First-principles data

compound  space group  system  method  result
PuTh2Tl3Te6  C2/m, monoclinic  -  r2SCAN+rVV10  DOS at the Fermi level (SOC included) 0.59 per eV per atom
MgCN2  I-42d, tetragonal  -  DFT-r2SCAN  distance between the nearest carbon and nitrogen atoms 1.22 angstrom; distance between the nearest magnesium and nitrogen atoms 2.04 angstrom
OsCaBr6  C2/m, monoclinic  189Os Mössbauer spectroscopy  r2SCAN+rVV10  Os Mössbauer isomer shift with respect to the ¹⁸⁹Ir source 0.98 mm/s
Sr2P2S6  P21/c  -  DFT-r2SCAN  elastic modulus c46 -2.3 GPa
Mo4W2VNb2  C2/m, monoclinic  -  DFT-r2SCAN  electric field gradient Vzz at Nb 2.56 ×10²¹ V/m²; EFG asymmetry parameter η at the Nb site 0.52; absolute value of eQV_zz/h at the niobium nucleus 19.8 MHz; highest pure quadrupole resonance frequency of niobium 3.22 MHz; electric field gradient Vzz at V 0.54 ×10²¹ V/m²; EFG asymmetry parameter η at the V site 0.84
Bi2Mn3Ra2O2  I4/mmm, tetragonal  -  DFT-r2SCAN  volume per atom 24.0 A^3/atom
ReLa6O12  R-3, rhombohedral  -  DFT-r2SCAN  absolute value of eQV_zz/h at the rhenium nucleus 965 MHz; highest pure quadrupole resonance frequency of rhenium 290 MHz
PtPd2Ge  Fmmm, orthorhombic  -  DFT-r2SCAN  electric field gradient Vzz at Ge -6.42 ×10²¹ V/m²; EFG asymmetry parameter η at the Ge site 0.21; absolute value of eQV_zz/h at the germanium nucleus 30.4 MHz; highest pure quadrupole resonance frequency of germanium 5.06 MHz
Sc6N2S  C2/m, monoclinic  -  DFT-r2SCAN  net magnetization 0.00 μB/atom
Mn3Pb2O8  C2/m, monoclinic  -  r2SCAN+U+rVV10  conduction-band effective mass 1.40 m₀
Hf4MnIr2  R-3m  -  DFT-r2SCAN  volume per atom 18.7 A^3/atom
antiperovskite Mn3PdN  Pm-3m  -  DFT-r2SCAN  formation energy per atom -0.55 eV atom⁻¹